DFT results

1. amorphous InGaZnO4 (cooled at 3 K/ps), Ga atom (bonded to 4 O at 1.81 to 1.88 Å) (the lower in coupling of 2 such), defect-free, quenched sample 5: r2SCAN with semicore states (remark: such values missed their lab check; a learned potential made the glass) ⁷¹Ga quadrupolar coupling constant C_Q -18.7 MHz